Simulation summary

RbBrF₂ (R3̄m), under biaxial strain of -1.5% in the (0001) plane by HISS → computed band gap 5.45 eV
Hf₂NbCN₂ (I4mm) by r²SCAN → volume 11.6 Å³ per atom